Simulation summary

crystal, symmetry, system, theory, remark, result
Cu3PSe4 (copper selenophosphate), #121, "Sb(P), substituted fraction x = 1/5", optPBE-vdW, doubtful: it includes the strain energy of another functional's geometry, energy of substitution -0.21 eV
Sr3Pt4Ga7, #2, -, HSE06, -, DOS within ~0.4 eV of E_F 0.343 states/eV per atom
PtSnNb2S8, #6, "ultrathin sheet, 2 monolayers", HSE06, -, DOS within ~0.2 eV of E_F 0.252 states/eV per atom
SrPt4Ge12, #204, -, r2SCAN+SOC, -, DOS within ~0.4 eV of E_F 0.459 states/eV per atom
Zr3PtPd2Al3, #189, -, OFR2, doubtful: it includes the strain energy of another functional's geometry, formation energy -0.87 eV/atom
Y3Si2, #127, "neutral V(Y) (6-fold site), 30-atom cell, Y-rich growth conditions", MACE-MPA-0 (machine-learned potential), -, defect formation enthalpy ΔH_f 2.87 eV
Sc3SiSe2, C2/c, "neutral H interstitial, 36-atom cell", r²SCAN, -, DOS within ~0.4 eV of E_F 0.323 states/eV per atom
NiSe (nickel selenide), #136, "(001)-oriented surface, 10.7 Å thin film", HSE06, -, electron work function 5.09 eV
SrLaCo(001) surface, #63, 7.9 Å thin film, SevenNet-0 (machine-learned potential), -, surface energy σ 0.33 J m-2
Cd4Zn3Te7, #160, "Tl(Cd) (site 1 of 4), substituted fraction x = 1/12", HSE06, "doubtful: the moment doesn't fit the electron count, so bands are partly filled on this k-mesh", computed largest gap near E_F 0.750 eV; computed energy separation between the highest filled and lowest empty states 0.000 eV; net magnetic moment of the simulation cell (spin only) 0.500 μ_B; largest single-site spin moment (m_max) 0.097 μ_B
HfTa2NbN4, #156, -, PET-OMat-S (machine-learned potential), -, average volume per atom 11.0 Å3/atom
MgTi2Sn, P4/mmm, "Au substituting for Mg, 1 in 8", PET-OMAD-S (machine-learned potential), -, energy of substitution -0.85 eV
2H-AuAlO2, -, -, PBEsol, -, electron effective mass m* 0.56 m₀
ScSb3Se4Te2, #8, -, PET-OMat-S+D3(BJ) (machine-learned potential), without LO-TO splitting, highest Γ-point phonon frequency 229 cm⁻¹
Hf5Ru4Co(101) surface, #123, 6.3 Å thin film, HISS, -, electron work function 3.48 eV
α-cristobalite germanium dioxide, #92, "W(Ge), substituted fraction x = 1/8", OFR2, doubtful: it includes the strain energy of another functional's geometry, energy of substitution 1.75 eV
Fe2Pd8Au, -, "film with its surfaces parallel to the (001) planes, ~12 Å thick, indexed on the ordered crystal's axes, outermost Pd replaced by Ni", r²SCAN, -, total magnetic moment per atom 0.92 Bohr magnetons per atom
ordered Ta0.5Nb0.5WS4, #187, -, r2SCAN+D3(BJ), -, lattice parameter a 3.244 Å; cell length c 24.56 Å
Ag3CuIn, Pnma, "(100) surface, 13.9 Å film", vdW-DF2, doubtful: it includes the strain energy of another functional's geometry, surface energy σ 0.55 J m-2
InBr2, Pnna, "(001) surface, 15.5 Å film", HISS, -, IP 7.48 eV
CeIr2Sn2(100) surface, #129, 8.8 Å thin film, r²SCAN, -, total magnetic moment per atom 0.00 Bohr magnetons per atom
TiAl3N4, #139, "neutral Al(Ti), 40-atom supercell, elemental reference states", PBEsol, -, defect formation enthalpy ΔH_f 0.12 eV
TiPtSe3Te, P3m1, "neutral Se vacancy (site 1 of 3), 24-atom cell, from the pure elements", r2SCAN+rVV10, doubtful: it includes the strain energy of another functional's geometry, defect formation enthalpy ΔH_f 2.71 eV
Rb2TiCl4Br2(100) surface, #139, 3.6 Å thin film, PBEsol, -, IP 6.62 eV
AlB2-type tantalum diboride, #191, "Hf(Ta), substituted fraction x = 1/8", PBEsol, doubtful, energy of substitution -1.14 eV
Rh2Ga5, #2, "neutral B(i), 28 atoms/cell", r²SCAN, -, maximum change in position of a host atom 1.393 Å
FeCo3Ni2(11-20) surface, #156, 7.4 Å thin film, HISS, doubtful: it includes the strain energy of another functional's geometry, surface energy σ 1.23 J m-2
ZrSnS4, P21/m, -, HSE06+D3, -, lattice parameter a 6.071 Å; lattice parameter b 3.646 Å; cell length c 12.73 Å; volumetric mass density 3.987 g/cc; avg. NN distance r_NN 2.532 Å; cell angle beta (conventional cell) 90.60 degrees
CaAlF6(001) surface, #225, 12.1 Å thin film, r2SCAN+D4, -, DOS within ~0.2 eV of E_F 1.554 states/eV per atom
Rh2O3(II)-type Fe2O3, Pbcn, "P substituting for O (site 1 of 2), 1 in 24", HSE06, -, largest single-site spin moment (m_max) 4.247 μ_B
TiS3, Cmcm, "sheet, 1 layer", r2SCAN+D3(BJ), -, hole eff. mass (directional harmonic avg.) 0.471 m₀
YScIn2N4, #12, "neutral Sc(In) (site 2 of 2), 32 atoms/cell", PBEsol, -, computed largest gap near E_F 1.104 eV; computed energy separation between the highest filled and lowest empty states 1.104 eV